PET-OMAD-S (machine-learned potential) gives 2H-SiC (P63mc) (started as wurtzite) an energy per atom referenced to form 1 in space group P63mc of 4.66 meV per atom.